First-principles data

oxygen vacancy with 2 incorporated hydrogen atoms near the interface of amorphous Al2O3 on amorphous InGaZnO4, 2.4 angstroms inside the InGaZnO4 (amorphous) from interface 1; r²SCAN (remark: one site in one model; a nearby site is lower; a lower state of another sort isn't counted; a lower structure may be missing; includes a wider rearrangement of the stack; not checked against measurements); binding energy (positive if bound) relative to 2 separate atoms of interstitial H 4.7 Å into the amorphous InGaZnO4 (Fermi level at the CBM of amorphous InGaZnO4): -0.60 eV